First-principles data

Compound; Case; Method; Calculated energy band gap [eV]
WIr; (100)-oriented film, ca. 11 Å thick, outermost iridium exchanged for ruthenium; GGA-PBEsol; 0.00